When an Ag_Pd center in intermetallic ScPdNi₂ [#123] (1 of 8 replaced) is calculated with GGA-PBEsol, the density of states N(E) averaged over approximately EF ± 0.4 eV is 0.935 states/eV per atom and the highest spin moment of any atom is 0.189 Bohr magnetons. When a Cr_V center in A15 CoV₃ (1 of 24 replaced) is calculated with GGA-PBEsol, the density of states N(E) averaged over approximately EF ± 0.4 eV is 1.079 states/eV per atom.